AuFr5Br4 in I4/mmm by r2SCAN => heat of formation -1.68 eV per atom
ordered Sn0.75Si0.25Se2 in C222 by PBEsol => heat of formation -0.10 eV per atom
Pt5Co2Mn in Fmm2 by MACE-MPA-0 (machine-learned potential) => heat of formation -0.14 eV per atom
Ga4AgCuAs2Te4 in C222 by PET-OMAD-S+D3(BJ) (machine-learned potential) => heat of formation -0.15 eV per atom
Pd3Ni3Ag2AuIn6 in R3 by r2SCAN => heat of formation -0.26 eV per atom
Ga3WHf2 in R-3m by PBEsol => heat of formation -0.36 eV per atom
Sn2PbGeSeTe3 in Pm by r2SCAN (remark: doubtful: it includes the strain energy of another functional's geometry) => heat of formation -0.27 eV per atom
MgMoN2 in P63/mmc by MACE-MPA-0 (machine-learned potential) => heat of formation -0.77 eV per atom